First-principles data

## Cu4PtSr (P-6m2), Pd_Cu defect (6-fold site), 1-in-24 replacement
SevenNet-0 (machine-learned potential) results
substitution energy: -0.52 eV

## MoW6Nb (P4/mmm), Ta_Nb defect, 1-in-4 replacement
PBEsol results
substitution energy: -0.11 eV

## In7Pd3 (Im-3m), Sn_In defect (4-fold site), 1-in-28 replacement
PET-MAD-S 1.6 (machine-learned potential) results
substitution energy: 0.27 eV

## Al2Au8Mg (P-1), Hg_Al defect, 1-in-6 replacement
PET-MAD-S 1.6 (machine-learned potential) results
substitution energy: 1.30 eV